Computed values

compound  space group  functional  result
GaSbO4  P21/c  DFT-PBEsol  mean electron effective mass 0.22 m_e
AgSO4  P-1  DFT-r2SCAN  calculated band gap 0.00 eV
TaRu2  I4/mmm  PBEsol+DMFT  largest lasting moment of a d shell in the paramagnet 0.101 μB; largest instantaneous moment of a d shell 1.577 μB; mass enhancement of the quasiparticles 1.145
TaCu2Al  P4/mmm  DFT-HSE06  lowest optical phonon at the zone centre (negative if imaginary) 133.7 cm⁻¹
Y2Pt3AuAl2  P3m1  DFT-PBEsol  volume 18.6 Å³/atom
WRuCo2  P4/mmm  PET-OMat-S (machine-learned potential)  volume 12.6 Å³/atom
Ag2Au2Sn  Cm  MACE-MPA-0 (machine-learned potential)  shear modulus (Hill average) 14.20 GPa; Young's modulus (Hill average) 40.30 GPa; highest zone-centre vibration of the computed cell 116.5 cm⁻¹; energy of mixing from Ag4Sn and Au4Sn in the I4/m structure -35.12 meV/atom; Poisson's ratio (Hill average) 0.419; longitudinal speed of sound in a polycrystal 2.841 km/s
LaCd5  P6/mmm  DFT-HSE06  lowest optical phonon at the zone centre (negative if imaginary) 10.90 cm⁻¹